First-principles data

compound, symmetry, system, functional, Bader charge of Cd [e], magnetic moment of Cd [μB], relaxation volume [Å³], shortest Cd-N distance [Å], shortest Cd-W distance [Å]
tungsten mononitride (WN), #221, Cd-on-N substitution (Cd_N), r²SCAN, 0.36, 0, 12.1, 2.26, 2.67